Simulation summary

Calculations on Ca on Al's site next to interstitial Cu in α-Al2O3 (R-3c) (charge +1, spin 1/2, about C1 symmetry, nucleus: Ca with 6 O at 2.06 to 2.31 Å, part of the defect, 3.86 Å from the atom with the most spin) with PBEsol on HSE06 geometries (remark: the isotropic part lacks core polarization) yield an isotropic hyperfine coupling constant a_iso of ⁴³Ca of -0.95 MHz and an anisotropic ⁴³Ca hyperfine constant b (A∥ = a + 2b) of -0.57 MHz.